* Zn10S2TeSe7 (P1), close pair: DFT (LDA) (remark: doubtful: it includes the strain energy of another functional's geometry) interaction energy of the pair (negative for attraction) -0.003 eV
* tetragonal Al₆VNb (P4/mmm, no. 123), neutral aluminum vacancy (next to 8 Al and 4 V), 32-atom simulation cell, with respect to the elemental phases: DFT-PBEsol formation energy 2.20 eV
* tetragonal Rh₃BSn (I4/mcm, no. 140), (100) slab, slab thickness = 8.6 Å: hybrid DFT (HSE06) density of states within about 0.2 eV of the Fermi level 0.241 states/eV per atom
* rock-salt CdS (Fm-3m), W substituting for Cd, 1 in 16: DFT (r2SCAN) (remark: doubtful: the moment doesn't fit the electron count, so bands are partly filled on this k-mesh) net spin moment of the cell 3.698 μB, largest spin moment on one atom 2.008 μB
* Sr2PdCu3Sn4 (C222), La substituting for Sr, 1 in 6: EV93 density of states within about 0.4 eV of the Fermi level 0.452 states/eV per atom
* orthorhombic NiMg₂O₄ (Imma, no. 74), cobalt on the nickel site, 1 in every 8 substituted: hybrid DFT (HSE06) calculated widest gap near the Fermi level 1.759 eV, calculated gap between filled and empty levels 1.759 eV, net spin moment of the cell 3 μB, largest spin moment on one atom 2.469 μB
* CoPt4Pd (P4/mmm), (110) surface, 3.8 Å film: DFT (r2SCAN) density of states within about 0.2 eV of the Fermi level 1.273 states/eV per atom, spin polarisation near the Fermi level -23.27 %, largest spin moment on one atom 2.310 μB
* monoclinic Al₁₂Mo₃Ti (Cm, no. 8), niobium on the molybdenum site (site 1 of 3), 1 in every 6 substituted: HISS+SOC (remark: doubtful: the average over energy may be far from the value at the Fermi level itself, and can even change the other way) density of states within about 0.4 eV of the Fermi level 0.257 states/eV per atom